MoO2Cl2 adsorbed on a full inhibitor layer of aniline (bound by aniline + NH2* → C6H6N* + NH3; 3.8 per nm²), less one molecule per cell, on aminated m-HfO2(001) with 3.8 bridging NH2/nm² and 3.8 bridging OH/nm² (surface cell area 1.06 nm²) was studied in transition-state theory on optB88-vdW//r²SCAN+rVV10 (remark: not checked against measurements; the slab has a lower form; with estimated vibrations), where its Arrhenius activation energy E_a,des for desorption of the intact molecule, T = 400 °C equals 1.37 eV, its base-10 logarithm of the rate constant for desorption of the intact molecule in s⁻¹ at 250 °C equals 5.4, its base-10 logarithm of the rate constant for desorption of the intact molecule in s⁻¹ at 400 °C equals 8.4 and its base-10 logarithm of the rate constant for desorption of the intact molecule in s⁻¹ at 550 °C equals 10.2.

Within transition-state theory on optB88-vdW//r²SCAN+rVV10, tetrakis(dimethylamido)hafnium adsorbed on pristine Ta(110) (surface cell area 1.23 nm²) (remark: not checked against measurements) is found to have an Arrhenius activation energy E_a,des for desorption of the intact molecule, T = 250 °C of 2.87 eV, a base-10 logarithm of the rate constant for desorption of the intact molecule in s⁻¹ at 150 °C of -11.8, a base-10 logarithm of the rate constant for desorption of the intact molecule in s⁻¹ at 250 °C of -5.2, a base-10 logarithm of the rate constant for desorption of the intact molecule in s⁻¹ at 350 °C of -0.8 and a base-10 logarithm of the rate constant for desorption of the intact molecule in s⁻¹ at 450 °C of 2.4.

HfCl4 adsorbed on a full inhibitor layer of pinacolborane (bound by HBpin → BC6H12O2* + ½ H2; 2.7 per nm²), less one molecule per cell, on pristine W(110) (surface cell area 1.48 nm²) was studied in transition-state theory on optB88-vdW//r²SCAN+rVV10 (remark: not checked against measurements; the inhibitors move aside, over an unknown barrier; with estimated vibrations), where its Arrhenius activation energy E_a,des for desorption of the intact molecule, T = 250 °C equals 2.74 eV, its base-10 logarithm of the rate constant for desorption of the intact molecule in s⁻¹ at 150 °C equals -14.3, its base-10 logarithm of the rate constant for desorption of the intact molecule in s⁻¹ at 250 °C equals -8.1 and its base-10 logarithm of the rate constant for desorption of the intact molecule in s⁻¹ at 350 °C equals -3.9.

Within transition-state theory on r²SCAN+rVV10, H2 adsorbed on TiN(111), with a full layer of O in the places of the next N, and H on one O in three, carrying the product of O-H* + Ru(EtCp)(NC4H4) → O-Ru(EtCp)* + pyrrole (surface cell area 0.93 nm²) (remark: not checked against measurements; the precursor's own reaction is doubtful) is found to have an Arrhenius activation energy E_a,des for desorption of the intact molecule, T = 250 °C of 0.02 eV, a log₁₀ of the Arrhenius prefactor for desorption of the intact molecule, in s⁻¹, at 250 °C of 13.1, a base-10 logarithm of the rate constant for desorption of the intact molecule in s⁻¹ at 150 °C of 12.9, a base-10 logarithm of the rate constant for desorption of the intact molecule in s⁻¹ at 250 °C of 12.9, a base-10 logarithm of the rate constant for desorption of the intact molecule in s⁻¹ at 350 °C of 13.0 and a base-10 logarithm of the rate constant for desorption of the intact molecule in s⁻¹ at 450 °C of 12.9.

Tetrakis(dimethylamido)hafnium adsorbed on a full inhibitor layer of acetylacetone (enol) (bound by Hacac + OH* → C5H7O2* + H2O; 2.5 per nm²), less one molecule per cell, on disordered RuO2 layer on Ru(0001), with 3.8 OH per nm² (a model of ruthenium's native oxide) (1.57 nm² cell) was studied in transition-state theory on optB88-vdW//r²SCAN+rVV10 (remark: not checked against measurements; its electronic state is in doubt; one patch of a glass that a learned potential made; with estimated vibrations), where its Arrhenius activation energy E_a,des for desorption of the intact molecule, T = 250 °C equals 1.66 eV, its base-10 logarithm of the rate constant for desorption of the intact molecule in s⁻¹ at 150 °C equals -0.7, its base-10 logarithm of the rate constant for desorption of the intact molecule in s⁻¹ at 250 °C equals 3.1 and its base-10 logarithm of the rate constant for desorption of the intact molecule in s⁻¹ at 350 °C equals 5.6.

Within transition-state theory on rev-vdW-DF2//r²SCAN+rVV10, tris(acetylacetonato)ruthenium adsorbed on a full inhibitor layer of acetic acid (bound by AcOH → C2H3O2* + ½ H2; 7.6 per nm²), less one molecule per cell, on pristine Ru(0001) (surface cell area 1.57 nm²) (remark: not checked against measurements; with estimated vibrations) is found to have an Arrhenius activation energy E_a,des for desorption of the intact molecule, T = 250 °C of 0.82 eV, a base-10 logarithm of the rate constant for desorption of the intact molecule in s⁻¹ at 150 °C of 9.8, a base-10 logarithm of the rate constant for desorption of the intact molecule in s⁻¹ at 250 °C of 11.7 and a base-10 logarithm of the rate constant for desorption of the intact molecule in s⁻¹ at 350 °C of 12.9.

Pentakis(dimethylamido)tantalum adsorbed on a full inhibitor layer of bis(dimethylamino)dimethylsilane (bound by SiMe2(NMe2)2 → SiC4H12N* + C2H6N*; 1.3 per nm²) on bare cubic-phase TaN(100) with a distortion (surface cell area 1.54 nm²) was studied in transition-state theory on r²SCAN+rVV10 (remark: not checked against measurements; its electronic state is in doubt; the ideal slab's distortion is peculiar to this cell; with estimated vibrations), where its Arrhenius activation energy E_a,des for desorption of the intact molecule, T = 250 °C equals 0.78 eV, its log₁₀ of the Arrhenius prefactor for desorption of the intact molecule, in s⁻¹, at 250 °C equals 19.6, its base-10 logarithm of the rate constant for desorption of the intact molecule in s⁻¹ at 150 °C equals 10.3 and its base-10 logarithm of the rate constant for desorption of the intact molecule in s⁻¹ at 250 °C equals 12.1.

Within transition-state theory on rev-vdW-DF2//r²SCAN+rVV10, bis(acetylacetonato)dicarbonylruthenium adsorbed on pristine Co(0001) (surface cell area 1.47 nm²) (remark: this method missed its lab check on desorption; crowded by its periodic images; the adsorbed molecule has a nearly broken bond) is found to have an Arrhenius activation energy E_a,des for desorption of the intact molecule, T = 250 °C of 1.88 eV, a base-10 logarithm of the rate constant for desorption of the intact molecule in s⁻¹ at 150 °C of -0.8, a base-10 logarithm of the rate constant for desorption of the intact molecule in s⁻¹ at 250 °C of 3.6, a base-10 logarithm of the rate constant for desorption of the intact molecule in s⁻¹ at 350 °C of 6.4 and a base-10 logarithm of the rate constant for desorption of the intact molecule in s⁻¹ at 450 °C of 8.5.

Within transition-state theory on HSE06-D3(BJ)//r²SCAN+rVV10, tetrakis(ethylmethylamido)hafnium adsorbed on hydroxylated wurtzite ZnO(0001), with 5.6 bridging OH per nm² (1.08 nm² cell) (remark: not checked against measurements; includes a rearrangement of the surface; the polar slab has an unscreened field) is found to have an Arrhenius activation energy E_a,des for desorption of the intact molecule, T = 250 °C of 3.23 eV, a base-10 logarithm of the rate constant for desorption of the intact molecule in s⁻¹ at 150 °C of -13.5, a base-10 logarithm of the rate constant for desorption of the intact molecule in s⁻¹ at 250 °C of -6.2, a base-10 logarithm of the rate constant for desorption of the intact molecule in s⁻¹ at 350 °C of -1.2 and a base-10 logarithm of the rate constant for desorption of the intact molecule in s⁻¹ at 450 °C of 2.4.

Tris(acetylacetonato)ruthenium adsorbed on hydroxylated m-ZrO2(-111), bridging OH coverage 4.5 nm⁻² (surface cell area 1.33 nm²) was studied in transition-state theory on rev-vdW-DF2//r²SCAN+rVV10 (remark: not checked against measurements; a lower, reacted state exists), where its Arrhenius activation energy E_a,des for desorption of the intact molecule, T = 250 °C equals 0.98 eV, its base-10 logarithm of the rate constant for desorption of the intact molecule in s⁻¹ at 150 °C equals 8.9, its base-10 logarithm of the rate constant for desorption of the intact molecule in s⁻¹ at 250 °C equals 11.1 and its base-10 logarithm of the rate constant for desorption of the intact molecule in s⁻¹ at 350 °C equals 12.7.

Within transition-state theory on ωB97M-V//r²SCAN+rVV10, H2 adsorbed on a-Ta2O5 (4.7 OH nm⁻²) bearing O-Ru(dmpd)* from O-H* + Ru(dmpd)2 → O-Ru(dmpd)* + Hdmpd (surface cell area 1.27 nm²) (remark: not checked against measurements; one patch of a glass that a learned potential made; the precursor's own reaction is doubtful; the reference surface relaxed to a lower form; the slab has a lower form) is found to have an Arrhenius activation energy E_a,des for desorption of the intact molecule, T = 250 °C of 0.38 eV, a base-10 logarithm of the rate constant for desorption of the intact molecule in s⁻¹ at 150 °C of 11.1, a base-10 logarithm of the rate constant for desorption of the intact molecule in s⁻¹ at 250 °C of 11.9, a base-10 logarithm of the rate constant for desorption of the intact molecule in s⁻¹ at 350 °C of 12.5 and a base-10 logarithm of the rate constant for desorption of the intact molecule in s⁻¹ at 450 °C of 12.9.

Bis(ethylcyclopentadienyl)ruthenium adsorbed on a full inhibitor layer of (tert-butyl)(dimethylamino)dimethylsilane (bound by SiMe2(tBu)(NMe2) + H* → SiC6H15* + C2H7N; 2.1 per nm²), less one molecule per cell, on a-SiO2 with an OH site density of 4.1 sites/nm² (surface cell area 1.45 nm²) was studied in transition-state theory on optB88-vdW//r²SCAN+rVV10 (remark: not checked against measurements; one patch of a glass that a learned potential made; the slab has a lower form; with estimated vibrations), where its Arrhenius activation energy E_a,des for desorption of the intact molecule, T = 250 °C equals 1.14 eV, its base-10 logarithm of the rate constant for desorption of the intact molecule in s⁻¹ at 150 °C equals 4.7, its base-10 logarithm of the rate constant for desorption of the intact molecule in s⁻¹ at 250 °C equals 7.3 and its base-10 logarithm of the rate constant for desorption of the intact molecule in s⁻¹ at 350 °C equals 9.0.

Within transition-state theory on rev-vdW-DF2//r²SCAN+rVV10, bis(ethylcyclopentadienyl)ruthenium adsorbed on a full inhibitor layer of (dimethylamino)trimethylsilane (bound by SiMe3(NMe2) → SiC3H9* + C2H6N*; 1.1 per nm²) on Mo(110), with half a layer of O in threefold hollows (2×1) (1.82 nm² cell) (remark: not checked against measurements; with estimated vibrations) is found to have an Arrhenius activation energy E_a,des for desorption of the intact molecule, T = 250 °C of 0.67 eV, a base-10 logarithm of the rate constant for desorption of the intact molecule in s⁻¹ at 150 °C of 10.2, a base-10 logarithm of the rate constant for desorption of the intact molecule in s⁻¹ at 250 °C of 11.7 and a base-10 logarithm of the rate constant for desorption of the intact molecule in s⁻¹ at 350 °C of 12.8.

MoCl5 adsorbed on a full inhibitor layer of aniline (bound by aniline + OH* → C6H6N* + H2O; 3.3 per nm²) on OH-terminated hexagonal La2O3(0001) at a coverage of 10.0 OH nm⁻² (surface cell area 1.20 nm²) was studied in transition-state theory on optB88-vdW//r²SCAN+rVV10 (remark: not checked against measurements; the adsorbed precursor is ionized, so this holds only at about one per cell; the slab has a lower form; the surface has many forms, and lower ones may exist; with estimated vibrations), where its Arrhenius activation energy E_a,des for desorption of the intact molecule, T = 400 °C equals 0.95 eV, its base-10 logarithm of the rate constant for desorption of the intact molecule in s⁻¹ at 250 °C equals 7.4, its base-10 logarithm of the rate constant for desorption of the intact molecule in s⁻¹ at 400 °C equals 9.4 and its base-10 logarithm of the rate constant for desorption of the intact molecule in s⁻¹ at 550 °C equals 10.7.

Within transition-state theory on rev-vdW-DF2//r²SCAN+rVV10, tetrakis(dimethylamido)hafnium adsorbed on a full inhibitor layer of butanethiol (bound by BuSH → C4H9S* + H*; 2.5 per nm²), less one molecule per cell, on bare TiC(100) (1.21 nm² cell) (remark: not checked against measurements; crowded by its periodic images; with estimated vibrations) is found to have an Arrhenius activation energy E_a,des for desorption of the intact molecule, T = 250 °C of 1.74 eV, a base-10 logarithm of the rate constant for desorption of the intact molecule in s⁻¹ at 150 °C of 1.7, a base-10 logarithm of the rate constant for desorption of the intact molecule in s⁻¹ at 250 °C of 5.7 and a base-10 logarithm of the rate constant for desorption of the intact molecule in s⁻¹ at 350 °C of 8.4.

Within transition-state theory on HSE06-D3(BJ)//r²SCAN+rVV10, bis(ethylcyclopentadienyl)ruthenium adsorbed on a full inhibitor layer of aniline (bound by aniline + OH* → C6H6N* + H2O; 2.7 per nm²) on a-MoO3 with 4.1 OH/nm² (Mo native oxide model) (surface cell area 1.46 nm²) (remark: not checked against measurements; one patch of a glass that a learned potential made; with estimated vibrations) is found to have an Arrhenius activation energy E_a,des for desorption of the intact molecule, T = 250 °C of 0.93 eV, a base-10 logarithm of the rate constant for desorption of the intact molecule in s⁻¹ at 150 °C of 7.2, a base-10 logarithm of the rate constant for desorption of the intact molecule in s⁻¹ at 250 °C of 9.3 and a base-10 logarithm of the rate constant for desorption of the intact molecule in s⁻¹ at 350 °C of 10.7.

H2 adsorbed on wurtzite CoO(0001) with 5.7 bridging OH per nm² (a model of cobalt's native oxide), carrying the product of MoO2Cl2 → MoO2Cl* + Cl* (1.40 nm² cell) was studied in transition-state theory on r²SCAN+rVV10 (remark: not checked against measurements), where its Arrhenius activation energy E_a,des for desorption of the intact molecule, T = 250 °C equals 0.05 eV, its log₁₀ of the Arrhenius prefactor for desorption of the intact molecule, in s⁻¹, at 250 °C equals 12.8, its base-10 logarithm of the rate constant for desorption of the intact molecule in s⁻¹ at 150 °C equals 12.1, its base-10 logarithm of the rate constant for desorption of the intact molecule in s⁻¹ at 250 °C equals 12.3, its base-10 logarithm of the rate constant for desorption of the intact molecule in s⁻¹ at 350 °C equals 12.3 and its base-10 logarithm of the rate constant for desorption of the intact molecule in s⁻¹ at 450 °C equals 12.4.

Bis(ethylcyclopentadienyl)ruthenium adsorbed on amorphous Si3N4 with 4.3 F and 4.3 NH per nm² (1.16 nm² cell) was studied in transition-state theory on ωB97M-V//r²SCAN+rVV10 (remark: not checked against measurements; crowded by its periodic images; one patch of a glass that a learned potential made; the slab has a lower form), where its Arrhenius activation energy E_a,des for desorption of the intact molecule, T = 250 °C equals 0.87 eV, its base-10 logarithm of the rate constant for desorption of the intact molecule in s⁻¹ at 150 °C equals 6.9, its base-10 logarithm of the rate constant for desorption of the intact molecule in s⁻¹ at 250 °C equals 8.9, its base-10 logarithm of the rate constant for desorption of the intact molecule in s⁻¹ at 350 °C equals 10.2 and its base-10 logarithm of the rate constant for desorption of the intact molecule in s⁻¹ at 450 °C equals 11.2.

Within transition-state theory on r²SCAN+rVV10, bis(ethylcyclopentadienyl)ruthenium adsorbed on a full inhibitor layer of aniline (bound by aniline → aniline*; 0.9 per nm²) on amorphous Al2O3 bearing 7.2 fluorine atoms per square nanometer (surface cell area 1.11 nm²) (remark: not checked against measurements; one patch of a glass that a learned potential made; the slab has a lower form; with estimated vibrations) is found to have an Arrhenius activation energy E_a,des for desorption of the intact molecule, T = 250 °C of 0.78 eV, a log₁₀ of the Arrhenius prefactor for desorption of the intact molecule, in s⁻¹, at 250 °C of 18.2, a base-10 logarithm of the rate constant for desorption of the intact molecule in s⁻¹ at 150 °C of 8.9, a base-10 logarithm of the rate constant for desorption of the intact molecule in s⁻¹ at 250 °C of 10.7 and a base-10 logarithm of the rate constant for desorption of the intact molecule in s⁻¹ at 350 °C of 11.9.

Within transition-state theory on r²SCAN+rVV10, RuO4 adsorbed on pristine Cu(110) (surface cell area 1.08 nm²) is found to have an Arrhenius activation energy E_a,des for desorption of the intact molecule, T = 250 °C of 4.89 eV, a log₁₀ of the Arrhenius prefactor for desorption of the intact molecule, in s⁻¹, at 250 °C of 17.4, a base-10 logarithm of the rate constant for desorption of the intact molecule in s⁻¹ at 150 °C of -40.9, a base-10 logarithm of the rate constant for desorption of the intact molecule in s⁻¹ at 250 °C of -29.7, a base-10 logarithm of the rate constant for desorption of the intact molecule in s⁻¹ at 350 °C of -22.2 and a base-10 logarithm of the rate constant for desorption of the intact molecule in s⁻¹ at 450 °C of -16.8.

Within transition-state theory on r²SCAN+rVV10, bis(acetylacetonato)dicarbonylruthenium adsorbed on pristine Pt(111) (surface cell area 1.67 nm²) (remark: the adsorbed molecule has a nearly broken bond) is found to have an Arrhenius activation energy E_a,des for desorption of the intact molecule, T = 250 °C of 3.08 eV, a log₁₀ of the Arrhenius prefactor for desorption of the intact molecule, in s⁻¹, at 250 °C of 21.2, a base-10 logarithm of the rate constant for desorption of the intact molecule in s⁻¹ at 150 °C of -15.5, a base-10 logarithm of the rate constant for desorption of the intact molecule in s⁻¹ at 250 °C of -8.5, a base-10 logarithm of the rate constant for desorption of the intact molecule in s⁻¹ at 350 °C of -3.7 and a base-10 logarithm of the rate constant for desorption of the intact molecule in s⁻¹ at 450 °C of -0.3.

MoCl5 adsorbed on a full inhibitor layer of bis(dimethylamino)dimethylsilane (bound by SiMe2(NMe2)2 → SiC4H12N* + C2H6N*; 1.3 per nm²), less one molecule per cell, on clean C54-TiSi2(001) (surface cell area 1.57 nm²) was studied in transition-state theory on rev-vdW-DF2//r²SCAN+rVV10 (remark: not checked against measurements; its electronic state is in doubt; the slab has a lower form; with estimated vibrations), where its Arrhenius activation energy E_a,des for desorption of the intact molecule, T = 400 °C equals 7.22 eV, its base-10 logarithm of the rate constant for desorption of the intact molecule in s⁻¹ at 250 °C equals -50.2, its base-10 logarithm of the rate constant for desorption of the intact molecule in s⁻¹ at 400 °C equals -34.7 and its base-10 logarithm of the rate constant for desorption of the intact molecule in s⁻¹ at 550 °C equals -24.9.